First-principles data

compound & symmetry & functional & remark & result \\
\hline
As$_{2}$BiSn$_{4}$ & No. 12 & BEEF-vdW & - & N(E) within ~0.4 eV of E$_{F}$ 0.396 states/eV per atom \\
Cl$_{6}$CrCs$_{2}$In & No. 225 & HSE06 & not the ground state & ΔH$_{f}$ -1.65 eV/atom \\